Calculated properties

When Sr2Zn2In2GaPb3 in C2, #5 is calculated with N12 (remark: doubtful: this method may have relaxed the cell to another structure than the given one), the density of electronic states g(E) within roughly 0.2 eV on either side of the Fermi level is 0.456 states/eV per atom.

We ran revTPSS on TiAu2Zn in I4/mmm, #139 (using the TiPd2Zn cell parameters) and found that its density of electronic states g(E) within roughly 0.2 eV on either side of the Fermi level is 0.679 states/eV per atom and its avg. Fermi velocity v_F is 3.343 10⁵ m/s.

We ran M06-SX on Mg2LaAs2 in P-3m1 and found that its density of electronic states g(E) within roughly 0.2 eV on either side of the Fermi level is 0.255 states/eV per atom.

When Ga2Al2N3As in Cm, #8 is calculated with rSCAN, the density of electronic states g(E) within roughly 0.2 eV on either side of the Fermi level is 0.065 states/eV per atom.

When BaRh2GaAs in I4mm, #107 ((100) plane strained biaxially by +1%, remaining dimensions unchanged) is calculated with optB88-vdW, the density of electronic states g(E) within roughly 0.2 eV on either side of the Fermi level is 0.325 states/eV per atom, the E_strained − E_unstrained is 1.911 meV/atom and the average of the two in-plane principal stresses (tension taken as positive) is 1.367 GPa.

We ran DFT (PBEsol) on InGaPBi in P2221 and found that its density of electronic states g(E) within roughly 0.2 eV on either side of the Fermi level is 0.076 states/eV per atom.

When WNi2 in Immm, #71 is calculated with OFR2, the density of electronic states g(E) within roughly 0.2 eV on either side of the Fermi level is 0.592 states/eV per atom and the avg. Fermi velocity v_F is 4.198 10⁵ m/s.

We ran DFT (PBEsol) on Nb3Mo5 in Fmmm, #69 and found that its density of electronic states g(E) within roughly 0.2 eV on either side of the Fermi level is 0.489 states/eV per atom, its shear modulus (VRH average) is 99.02 GPa, its polycrystalline Young's modulus (Hill) is 261.9 GPa, its ν (Hill average) is 0.323, its polycrystalline longitudinal elastic wave velocity v_l is 6.201 km s⁻¹ and its polycrystalline shear wave velocity is 3.174 km s⁻¹.

We ran OFR2 on NiNbAl2 in P4/mmm, #123 and found that its density of electronic states g(E) within roughly 0.2 eV on either side of the Fermi level is 0.561 states/eV per atom and its avg. Fermi velocity v_F is 4.023 10⁵ m/s.

We ran TM on Sc2RuPd in Fm-3m and found that its density of electronic states g(E) within roughly 0.2 eV on either side of the Fermi level is 0.369 states/eV per atom and its avg. Fermi velocity v_F is 4.892 10⁵ m/s.

When Pt3Al in P-6m2, #187 is calculated with HSE06 hybrid DFT, the density of electronic states g(E) within roughly 0.2 eV on either side of the Fermi level is 0.336 states/eV per atom.

When YTiC in P4/nmm (on the lattice of YTiO) is calculated with TM, the density of electronic states g(E) within roughly 0.2 eV on either side of the Fermi level is 0.826 states/eV per atom.

When TaVC in P31m, #157 is calculated with DFT (PBEsol), the density of electronic states g(E) within roughly 0.2 eV on either side of the Fermi level is 0.471 states/eV per atom, the shear modulus (VRH average) is 140.9 GPa, the polycrystalline Young's modulus (Hill) is 360.2 GPa, the elastic stiffness coefficient c11 is 457.8 GPa, the elastic stiffness coefficient c12 is 187.1 GPa and the elastic stiffness coefficient c13 is 171.3 GPa.

We ran r2SCAN meta-GGA on Ti4WRu3 in P4/mmm (on the lattice of Ti4WCo3) (remark: doubtful) and found that its density of electronic states g(E) within roughly 0.2 eV on either side of the Fermi level is 0.501 states/eV per atom.

We ran MS-PBEl on Zr5Ga in P4/mmm, #123 and found that its density of electronic states g(E) within roughly 0.2 eV on either side of the Fermi level is 1.134 states/eV per atom.

We ran r2SCAN meta-GGA on Na2PbSb2 in Ibam and found that its density of electronic states g(E) within roughly 0.2 eV on either side of the Fermi level is 0.248 states/eV per atom.